Simulation summary

Within r2SCAN+rVV10, polar orthorhombic (Pca21) ZrO2 with Be on 3.12% of the cation sites and compensating vacancies on 1.56% of the O sites ((001) film at -2% biaxial strain, one quasi-random Zr31BeO63 cell, uniform polarization reversal through the tetragonal structure) is found to have a transition-state volume per cation of 33.07 Å^3 and a calculated band gap (at the transition state) of 4.34 eV.

P bound to the Si vacancy in TaSi2 (P6_222) was studied in RPBE on rescaled r2SCAN geometries (remark: not checked against measurements), where its log₁₀ c_v for 50% P trapping at 100 °C (c_v in vacancies per host atom) equals -78.1, its log₁₀ c_v for 50% P trapping at 400 °C (c_v in vacancies per host atom) equals -43.7 and its log₁₀ c_v for 50% P trapping at 800 °C (c_v in vacancies per host atom) equals -27.7.

Within harmonic transition-state theory on rev-vdW-DF2, the decomposition of surface-bound HCOOH to surface-bound HCOO and H on Mo(110) with 2.9 coadsorbed (CH3)3CN per nm² (1.75 nm² cell) (remark: this method missed its lab check on clean surfaces' barriers) is found to have a log10 of the rate constant of the forward reaction in s⁻¹ at 200 °C of 10.3, a log10 of the rate constant of the forward reaction in s⁻¹ at 300 °C of 10.8, a log10 of the rate constant of the forward reaction in s⁻¹ at 400 °C of 11.1 and a common logarithm of the rate constant of the back reaction in s⁻¹ per site, at 300 °C and unit coverages of -2.5.

zinc interstitial in amorphous W39Si23N38 (relaxed from the largest voids, mean over sites) was studied in RPBE on r2SCAN geometries (remark: the same calculation in r2SCAN missed its lab check; a learned potential made the glass; the glass settled further at some sites; single hops understate the barrier to diffusion), where its migration barrier of the lowest-energy single hop, relative to its starting site equals 1.28 eV.

the gas-phase abstraction TiCl4 + GeH3 → TiCl3 + GeH3Cl was studied in ωB97X-D3(BJ), where its q_Hirshfeld(Ti) in product 1 equals 0.49 e, its d(Ge–Cl) of the new bond in the second product equals 2.15 Å, its Mayer bond order between the newly bonded Ge and Cl atoms in the second product equals 1.01 and its Hirshfeld atomic charge of Ge in the second reaction product equals 0.33 e.

Within DFT-r2SCAN, Mg substituting for the Ga of a Ga dangling bond with three N back-bonds near the interface of Si3N4 on the polar faces of GaN (0.6 Å into the GaN from interface 1, the Ga face, (0001), of GaN against Si3N4) (remark: one site in one model; shallow levels aren't counted) is found to have a sole stable charge state within the GaN band gap of 0.00 e.

Within a collision-limit estimate on ωB97M(2)//PBE0-D3(BJ), the gas-phase reaction In(SiH3)Cl2 → InCl2 + SiH3 (remark: not checked against measurements) is found to have a log10 of an upper bound on the high-pressure rate constant in s⁻¹ at 200 °C of -10.9, a log10 of an upper bound on the high-pressure rate constant in s⁻¹ at 300 °C of -5.9 and a log10 of an upper bound on the high-pressure rate constant in s⁻¹ at 400 °C of -2.4.

gaseous CrO2(OEt)2⁻ (doublet, anion of: diethoxodioxochromium) was studied in ωB97X-D3(BJ), where its minimum Cr–O distance between central atom and ligand equals 1.589 Å, its maximum Cr–O distance (central atom to ligand) equals 1.833 Å, its θ_min(O–Cr–O) equals 97 ° and its widest angle at chromium between two Cr–O bonds equals 117 °.

An O atom (bonded to 2 Si of the surface) of reacted N2O (split into N2 (with no bond to the surface) and O (on Si)) on dimerized (100) surface of Si0.5Ge0.5 with (2×1) periodicity and one chlorine atom adsorbed on each dimer atom (coverage 0.82 per nm²) was studied in PBEsol ΔSCF on r2SCAN+rVV10 geometries (remark: not checked against measurements; one random arrangement of the alloy; other products may be lower), where its ΔBE(O 1s) vs. O bonded to N in N2O(g) equals -4.70 eV.

The reaction O-AlMeCl* + O3 → O-AlCl(OOOMe)* (oxidant's insertion; following O-H* + AlMe2Cl → O-AlMeCl* + CH4; the grafted Al is bonded to one O and two OH of the surface) on OH-terminated α-Al2O3(0001) with a bridging-OH coverage of 15.3 per nm² (1.37 nm² cell) was studied in r2SCAN+rVV10 (remark: its electronic state is in doubt; the saddle covers only a later part of the step), where its zero-point correction to the activation barrier, from the start of the path equals 0.02 eV.

the clean Ru(10-10) surface after uptake of 13.1 I atoms/nm² (0.92 nm² cell) was studied in r2SCAN+rVV10 (remark: a rebuilt layer, which a real surface needn't reach; its electronic state is in doubt; r2SCAN+rVV10's magnetism here may be an artefact; this method missed its lab check on level shifts), where its work function equals 5.77 eV and its work function change relative to the unmodified surface equals 0.91 eV.

the product complex of the gas-phase protolysis Ti(N(CH3)2)2Cl2 + N2H4 → Ti(N(CH3)2)(NH2NH)Cl2 + HN(CH3)2 (singlet) was studied in ωB97X-D3(BJ), where its r(H–N) for the bond made in the reaction equals 1.02 Å and its MBO(H–N) for the bond formed during the reaction equals 0.93.